Calculated properties

Calculations on MnMoCrV (space group P42/mmc) with SevenNet-l3i5 (machine-learned potential) yield a bulk modulus of 228 GPa. Calculations on CsPbH (space group P21/m) with PET-MAD-S 1.6 (machine-learned potential) yield a bulk modulus of 10 GPa. Calculations on GaAl4As2Sb3 (space group I-4m2) with PET-OMat-S+D3(BJ) (machine-learned potential) yield a bulk modulus of 59 GPa. With HISS, we obtain for Cu2Mg2Sr (space group I4/mmm) a bulk modulus of 40 GPa. With DFT (PBEsol), we obtain for Bi2Ca6O (space group Fm-3m) a bulk modulus of 37 GPa. Calculations on Sc2Rh4SnGe (space group P4/nmm) with hybrid DFT (HSE06) yield a bulk modulus of 182 GPa. Calculations on AlPt2Cr (space group P4/mmm) with DFT (PBEsol) yield a bulk modulus of 202 GPa. With SevenNet-0 (machine-learned potential), we obtain for InTlF6 (space group R-3) (lattice fixed to that of TlGaF6) a bulk modulus of 32 GPa. Calculations on LaVS4 (space group I41/a) with PET-OMAD-S (machine-learned potential) yield a bulk modulus of 53 GPa. With PET-OMat-S (machine-learned potential), we obtain for PbCdKCs (space group Ama2) a bulk modulus of 9 GPa. With PET-OMat-S (machine-learned potential), we obtain for Zn2NiIr2MnTa2 (space group P-4m2) a bulk modulus of 216 GPa. Calculations on Pb4SbAsBr2 (space group I-4m2) with SOGGA yield a bulk modulus of 38 GPa. Calculations on GaAl2LuN4 (space group Cmmm) with DFT (PBEsol) yield a bulk modulus of 225 GPa. Calculations on Al2AgPd6 (space group Fmmm) (lattice fixed to that of Pd6CuAl2) with DFT (PBEsol) yield a bulk modulus of 223 GPa. Calculations on ZrSnSe2Te2 (space group P2/m) with rVV10 yield a bulk modulus of 32 GPa. With DFT (PBEsol), we obtain for CuTa (space group P21/m) (lattice fixed to that of TaRh) a bulk modulus of 146 GPa.